| Formula | Symmetry | System | Method | Remark | Result |
|---|---|---|---|---|---|
| bare anatase TiO2(101) | - | C atom (bonded to 2 O and C) of intact adsorbed CF3COOH, coverage 0.86 per nm² | r2SCAN on r2SCAN+rVV10 geometries | less sure, as electrons probably drifted into a level that the hole pulls down | Bader charge of C (with the core hole, counting its charge) 0.62 e; adsorbate's gain of Bader electrons with the core hole (which overstates the charge transfer) 0.28 |
| clean (100) surface of TiN | - | C atom (in C2H6N; bonded to 3 H and N; one of 2 alike) of the adsorbed product of the step W(NtBu)2(NMe2)2 → W(NtBu)2(NMe2)* + NMe2*, adsorbed at a surface density of 0.86 × 10¹⁴ per cm² | r2SCAN on r2SCAN+rVV10 geometries | the product may have lower forms | Bader charge of C (ground state) 0.35 e; range of the initial-state C 1s shifts over the like atoms (highest less lowest) 0.25 eV |
| fluorinated (-111) surface of monoclinic HfO<sub>2</sub> with 18.3 F atoms per nm² | - | C atom (in CH3Al; bonded to 3 H and Al) of reacted AlHMe2 (split into CH3Al (on F) and CH4 (with no bond to the surface)), adsorbed at a surface density of 0.76 × 10¹⁴ per cm² | r2SCAN on r2SCAN+rVV10 geometries | the surface is metastable, as it has a lower form; other products may be lower | Bader charge of C (ground state) -0.79 e; Bader charge of C (with the core hole, counting its charge) -1.40 e; adsorbate's gain of Bader electrons with the core hole (which overstates the charge transfer) 0.10 |
| 4H-SiC | - | Mg-on-Si substitution adjacent to a Be-on-Si substitution (MgSi–BeSi), polytype 4H, defect charge -2, Si position with 4-fold C coordination at 1.88-1.89 Å | r2SCAN | the ground state's spin is unsure | Bader charge of C (one atom 1.4 Å from the defect's centre) -2.29 e; Bader charge of C (mean over 2 atoms 2.4 Å from the defect's centre) -2.75 e; Bader charge of C (mean over 2 atoms 2.5 Å from the defect's centre) -2.74 e; Bader charge of Si (mean over 2 atoms 2.6 Å from the defect's centre) 2.74 e; Bader charge of Si (one atom 2.7 Å from the defect's centre) 2.71 e; Bader charge of C (one atom 3.3 Å from the defect's centre) -2.37 e |
| uncovered (111) face of copper | - | C atom (bonded to 3 H and O; C-O 1.40 Å) of intact adsorbed Al(OMe)3, adsorbed at a surface density of 1.14 × 10¹⁴ per cm² | r2SCAN on r2SCAN+rVV10 geometries | - | Bader charge of C (ground state) 0.58 e; Bader charge of C (with the core hole, counting its charge) -0.54 e; adsorbate's gain of Bader electrons with the core hole (which overstates the charge transfer) 0.40 |
| clean β-Ga<sub>2</sub>O<sub>3</sub>(010) surface | - | C atom (in C4H12NSi; bonded to 3 H and Si; one of 2 alike) of reacted SiMe2(NMe2)2 (split into C4H12NSi (on Ga and O) and C2H6N (on Ga)), adsorbed at a surface density of 0.73 × 10¹⁴ per cm² | r2SCAN on r2SCAN+rVV10 geometries | the surface is metastable, as it has a lower form; other products may be lower | Bader charge of C (ground state) -0.73 e; Bader charge of C (with the core hole, counting its charge) -1.42 e; adsorbate's gain of Bader electrons with the core hole (which overstates the charge transfer) 0.15; range of the initial-state C 1s shifts over the like atoms (highest less lowest) 0.09 eV |
| bare Ru(0001) | - | C atom (bonded to H, 2 C and Hf; C-C 1.43 to 1.46 Å, C-Hf 2.38 Å) of intact adsorbed Hf(MeCp)2Me(OMe), coverage 0.63 per nm² | r2SCAN on r2SCAN+rVV10 geometries | partly dissociated, with a bond stretched by over 18%; at best metastable, as a reacted form is lower | Bader charge of C (ground state) -0.34 e; Bader charge of C (with the core hole, counting its charge) -1.31 e; adsorbate's gain of Bader electrons with the core hole (which overstates the charge transfer) 0.71 |
| α-cristobalite SiO<sub>2</sub>(101) surface with 2.4 OSi(CH3)3 and 2.4 OH groups per nm² | - | surface C atom (bonded to 3 H, and to Si of the adsorbate; 1.0 Å below the adsorbate-free surface's top heavy atom) beside reacted SiH2 (turned into CH5Si (with CH3 from the slab, on Si)), adsorbed at a surface density of 0.61 × 10¹⁴ per cm² | r2SCAN on r2SCAN+rVV10 geometries | one of several forms of this termination; other products may be lower | Bader charge of C (ground state) -0.73 e; Bader charge of C (with the core hole, counting its charge) -1.40 e |
| bare α-Al2O3(0001) | - | C atom (bonded to 3 H and F) of intact adsorbed CH3F, coverage 0.73 per nm² | r2SCAN on r2SCAN+rVV10 geometries | - | Bader charge of C (ground state) 0.35 e |
| uncovered (110) face of tungsten | - | C atom (bonded to 3 H and Ga) of intact adsorbed GaMe3, adsorbed at a surface density of 0.88 × 10¹⁴ per cm² | r2SCAN on r2SCAN+rVV10 geometries | at best metastable, as a reacted form is lower | Bader charge of C (ground state) -0.43 e; Bader charge of C (with the core hole, counting its charge) -1.20 e; adsorbate's gain of Bader electrons with the core hole (which overstates the charge transfer) 0.52 |
| TiB<sub>2</sub> | P6/mmm, #191 | V_B–C complex, carbon with 3 B in its first coordination shell | r2SCAN | - | Bader charge of C -2.21 e; Bader volume of C 11.3 Å³ |
| (2×1)-reconstructed Ge(100) surface with one Ge–OH and one Ge–H per dimer, all Ge–OH on the same side of the row | - | C atom (in C2H5Zn; bonded to 3 H and C) of the adsorbed product of the step O-H* + ZnEt2 → O-ZnEt* + C2H6, adsorbed at a surface density of 0.78 × 10¹⁴ per cm² | r2SCAN on r2SCAN+rVV10 geometries | the product may have lower forms | Bader charge of C (ground state) 0.04 e; Bader charge of C (with the core hole, counting its charge) -1.11 e; adsorbate's gain of Bader electrons with the core hole (which overstates the charge transfer) 0.11 |